{"compound": "cubic Ni2B (dinickel boride)", "space_group": "Fm-3m, cubic", "system": "(110) surface, 8.5 Å slab", "method": "PBEsol", "near-Fermi-level density of states (DOS, window half-width ≈ 0.2 eV) [states/eV per atom]": 0.439}
{"compound": "Ru3Sc4Si", "system": "(110)-cut slab, ca. 9 Å thick, in the ordered crystal's own setting, outermost Ru sites occupied by Os", "method": "PBEsol", "near-Fermi-level density of states (DOS, window half-width ≈ 0.2 eV) [states/eV per atom]": 0.843}
{"compound": "hexagonal N2NbY (11-20)", "space_group": "P63/mmc, hexagonal", "system": "7.9 Å slab", "method": "PBEsol", "near-Fermi-level density of states (DOS, window half-width ≈ 0.2 eV) [states/eV per atom]": 0.492}
{"compound": "rhombohedral BiC3Ti4", "space_group": "R-3m, rhombohedral", "method": "PBEsol", "near-Fermi-level density of states (DOS, window half-width ≈ 0.2 eV) [states/eV per atom]": 0.694}
{"compound": "tetragonal Mg2PdSn2 (001)", "space_group": "I41/amd, tetragonal", "system": "9.8 Å slab", "method": "HISS", "remark": "doubtful", "near-Fermi-level density of states (DOS, window half-width ≈ 0.2 eV) [states/eV per atom]": 0.349}
{"compound": "monoclinic AuCu2In4 (100)", "space_group": "C2/m, monoclinic", "system": "7.1 Å slab", "method": "HSE06", "near-Fermi-level density of states (DOS, window half-width ≈ 0.2 eV) [states/eV per atom]": 0.276}
{"compound": "trigonal Ga2LaPd2Sc (10-10)", "space_group": "P-3m1, trigonal", "system": "15.4 Å slab", "method": "mBEEF", "near-Fermi-level density of states (DOS, window half-width ≈ 0.2 eV) [states/eV per atom]": 0.754}
{"compound": "monoclinic HgSe6Sn5 (010)", "space_group": "C2/m, monoclinic", "system": "18.8 Å slab", "method": "LDA", "near-Fermi-level density of states (DOS, window half-width ≈ 0.2 eV) [states/eV per atom]": 0.229}
{"compound": "tetragonal CoNi4 (001)", "space_group": "I4/m, tetragonal", "system": "5.2 Å slab", "method": "HSE06", "remark": "doubtful: the cells may be in different spin or electronic states, so their differences needn't come from the stated change", "near-Fermi-level density of states (DOS, window half-width ≈ 0.2 eV) [states/eV per atom]": 0.236, "spin polarization ratio near the Fermi energy [%]": -22.40, "highest spin magnetic moment among all atomic sites [μB]": 1.896}
{"compound": "rhombohedral Al3CuIr2Ru2 (10-10)", "space_group": "R-3m, rhombohedral", "system": "6.1 Å slab", "method": "HSE06", "near-Fermi-level density of states (DOS, window half-width ≈ 0.2 eV) [states/eV per atom]": 0.487}
{"compound": "tetragonal Au2Si2Yb (100)", "space_group": "I4/mmm, tetragonal", "system": "10.6 Å slab", "method": "HSE03", "remark": "doubtful", "near-Fermi-level density of states (DOS, window half-width ≈ 0.2 eV) [states/eV per atom]": 0.364}
{"compound": "tetragonal AlBaGeZn2 (100)", "space_group": "I4mm, tetragonal", "system": "11.1 Å slab", "method": "LDA", "near-Fermi-level density of states (DOS, window half-width ≈ 0.2 eV) [states/eV per atom]": 0.318}
{"compound": "tetragonal Pt4RhTa5 (101)", "space_group": "P4/mmm, tetragonal", "system": "5.5 Å slab", "method": "PBEsol", "near-Fermi-level density of states (DOS, window half-width ≈ 0.2 eV) [states/eV per atom]": 0.827}
{"compound": "CrMnAl2", "space_group": "P4mm", "system": "(110) surface, 6.1 Å film", "method": "vdW-DF", "near-Fermi-level density of states (DOS, window half-width ≈ 0.2 eV) [states/eV per atom]": 0.356}
{"compound": "rhombohedral AgCoCu2 (11-20)", "space_group": "R3m, rhombohedral", "system": "3.9 Å slab", "method": "r2SCAN", "near-Fermi-level density of states (DOS, window half-width ≈ 0.2 eV) [states/eV per atom]": 0.440, "spin polarization ratio near the Fermi energy [%]": -35.93, "highest spin magnetic moment among all atomic sites [μB]": 2.098}
{"compound": "PdAuAl4", "system": "(101) film, about 14 Å thick ({111} on the underlying cubic axes), with Sn for the outermost Al", "method": "HISS", "near-Fermi-level density of states (DOS, window half-width ≈ 0.2 eV) [states/eV per atom]": 0.370}
{"compound": "tetragonal Hf3Sb (110)", "space_group": "I-4, tetragonal", "system": "15.7 Å slab", "method": "HSE06", "near-Fermi-level density of states (DOS, window half-width ≈ 0.2 eV) [states/eV per atom]": 0.558}
{"compound": "cubic Pd2Si (dipalladium silicide)", "space_group": "Fm-3m, cubic", "method": "HSE06", "near-Fermi-level density of states (DOS, window half-width ≈ 0.2 eV) [states/eV per atom]": 0.509, "mean Fermi velocity ⟨vF⟩ [10⁵ m/s]": 6.418}
{"compound": "Hf3MoRu2", "system": "(110) film, about 11 Å thick, with Fe for the outermost Ru", "method": "r2SCAN", "near-Fermi-level density of states (DOS, window half-width ≈ 0.2 eV) [states/eV per atom]": 0.736, "spin polarization ratio near the Fermi energy [%]": -26.17, "highest spin magnetic moment among all atomic sites [μB]": 2.592}
{"compound": "orthorhombic Sb4Sc5Se", "space_group": "Immm, orthorhombic", "method": "SOGGA", "near-Fermi-level density of states (DOS, window half-width ≈ 0.2 eV) [states/eV per atom]": 0.276}
{"compound": "orthorhombic Ir2Si (010)", "space_group": "Pnma, orthorhombic", "system": "6.0 Å slab", "method": "r2SCAN", "near-Fermi-level density of states (DOS, window half-width ≈ 0.2 eV) [states/eV per atom]": 0.780}
{"compound": "Au2Sn3", "space_group": "R-3c", "system": "(10-10) surface, 8.4 Å film", "method": "PBEsol", "remark": "doubtful", "near-Fermi-level density of states (DOS, window half-width ≈ 0.2 eV) [states/eV per atom]": 0.386}
{"compound": "tetragonal CaCoSb2", "space_group": "P4/nmm, tetragonal", "method": "r2SCAN", "near-Fermi-level density of states (DOS, window half-width ≈ 0.2 eV) [states/eV per atom]": 0.475, "spin polarization ratio near the Fermi energy [%]": 1.30, "highest spin magnetic moment among all atomic sites [μB]": 1.036}
{"compound": "tetragonal PdTa (110)", "space_group": "P4/nmm, tetragonal", "system": "4.6 Å slab", "method": "PBEsol", "near-Fermi-level density of states (DOS, window half-width ≈ 0.2 eV) [states/eV per atom]": 1.248}